DFT results

* ordered Sn0.375Ge0.625Te (Cm): rev-vdW-DF2 (remark: doubtful: the cell and its end members may not have kept one structure) energy of mixing from SnTe and GeTe in the Pnma structure 28.93 meV/atom